Zn2Hf3 (space group P4/mmm), (110) slab, d_slab = 4.6 Å | r2SCAN | work function: 4.22 eV
Al2CuCo3 (space group P3m1), (11-20) slab, d_slab = 6.5 Å | r2SCAN (remark: doubtful) | work function: 4.48 eV
Ir4Zr3HfSb4 (space group P-42m) | LDA | theoretical band gap: 0.00 eV
GaNaGeS4 (space group I-4), Fe-on-Ge substitution (Fe_Ge), 1 out of 4 | TASK (remark: doubtful) | theoretical widest gap near the Fermi level: 1.004 eV
AlIn2Sc4N7 (space group Imm2), neutral In on the Sc site (In_Sc) (site 4 of 4), pure-element reservoirs, 28-atom supercell | r²SCAN+D3(BJ)-ATM+SOC | formation energy: 4.79 eV
V2BaF12 (space group P1) | rVV10 | volume: 14.5 Å³/atom
MoRu2Ni, (100) film, about 8 Å thick ({11-20} on the underlying hexagonal axes), with Pt for the outermost Ni | HSE06 | work function: 4.58 eV
In2Zn2Mg2Sr (space group R-3m), (11-20) slab, d_slab = 4.6 Å | r²SCAN+D3(BJ)+SOC | theoretical band gap: 0.00 eV
InPt5 (space group P-62m) | PBEsol | density of states within about 0.4 eV of the Fermi level: 1.003 states/eV per atom
Co2Sc5 (space group C2/c), (001) slab, d_slab = 9.5 Å | r2SCAN | mean distance to the nearest neighbour: 2.429 Å | distance between the film's outermost nuclei: 8.240 Å | shortest distance between two atoms: 2.283 Å
niobium oxydibromide (NbOBr2) (space group P-1), free-standing 2D crystal, layer count 1 | HSE12s | theoretical smallest direct gap: 2.074 eV
AgNi4La2Si3 (space group P-4m2) | HSE06 | density of states within about 0.4 eV of the Fermi level: 0.494 states/eV per atom
KRhO2 (space group R-3m) | LAK | theoretical widest gap near the Fermi level: 2.016 eV | theoretical gap between filled and empty levels: 2.016 eV
Rh2ZrSc (space group P4/mmm) | r2SCAN | density of states within about 0.4 eV of the Fermi level: 0.710 states/eV per atom
Ba4Mg3Ag (space group P4/mmm) | LDA (remark: doubtful: it includes the strain energy of another functional's geometry) | formation energy: -0.09 eV/atom
AuIr3Ca2Ge4 (space group P-4m2) | r2SCAN | density of states within about 0.4 eV of the Fermi level: 0.530 states/eV per atom
Al6C3N2 (space group R-3m), Br substituting for N, 1 in 8 | HSE06 (remark: doubtful: the cell isn't fully relaxed) | theoretical widest gap near the Fermi level: 0.543 eV | theoretical gap between filled and empty levels: 0.000 eV
Rh8Cr (space group I4/mmm), (100) slab, d_slab = 8.0 Å | PBEsol | surface energy: 2.88 J/m2
Al4NiPtRu2 (space group P4mm), (110) slab, d_slab = 4.3 Å | HSE06 | work function: 4.89 eV
Ge5C (space group P-3m1) | r2SCAN | lattice constant a: 3.781 Å | lattice constant c: 18.60 Å
VTi2O4 (space group Fdd2) | r2SCAN (remark: doubtful) | bulk modulus: 202 GPa
BiLa3S2 (space group P-3m1) | PET-OMAD-S (machine-learned potential) | elastic constant C44: 45.33 GPa | Poisson's ratio (Hill average): 0.341 | longitudinal speed of sound in a polycrystal: 3.740 km/s | transverse speed of sound in a polycrystal: 1.837 km/s | elastic Debye temperature: 202.4 K
AlCoTi (space group Cmcm), (001) slab, d_slab = 10.0 Å | LDA (remark: doubtful: it includes the strain energy of another functional's geometry) | surface energy: 2.25 J/m2
Sn7Ru2La3 (space group P2/m), Ga-on-Sn substitution (Ga_Sn) (site 2 of 4), 1 out of 14 | r2SCAN | lattice constant a: 4.694 Å | lattice constant b: 4.713 Å | lattice constant c: 14.11 Å | mean distance from the doped site to its nearest neighbour: 2.412 Å | change in volume per atom: -1.132 %
ScTiCu4Al2 (space group P4/mmm) | HSE06 | density of states within about 0.4 eV of the Fermi level: 0.229 states/eV per atom
Bi4Sc5Te (space group I4/m), (110) slab, d_slab = 13.2 Å | PBEsol | surface energy: 0.85 J/m2
TaMo2CrN2 (space group P4mm), S substituting for N (next to 4 Cr, 1 Mo and 1 Ta), 1 in 8 | PBEsol+DMFT | largest lasting moment of a d shell in the paramagnet: 2.558 μB | largest instantaneous moment of a d shell: 3.018 μB
LaRhAsF (space group P4/nmm), (101) surface, 10.9 Å film | PBEsol | work function: 2.69 eV
InNiZrLi (space group F-43m) | TASK | theoretical widest gap near the Fermi level: 0.992 eV | theoretical gap between filled and empty levels: 0.992 eV
2H-vanadium(IV) sulfide (space group P6_3/mmc), free-standing 2D crystal, 4 layers thick | LDA (remark: doubtful) | work function: 6.24 eV
Mg3NiO4 (space group Pm-3m), Fe substituting for Ni, 1 in 8 | PBEsol+DMFT | largest lasting moment of a d shell in the paramagnet: 3.817 μB | largest instantaneous moment of a d shell: 3.839 μB
PtAu5Zn2 (space group Pm), close pair | r²SCAN+SOC (remark: doubtful: it includes the strain energy of another functional's geometry) | interaction energy of the pair (negative for attraction): -0.125 eV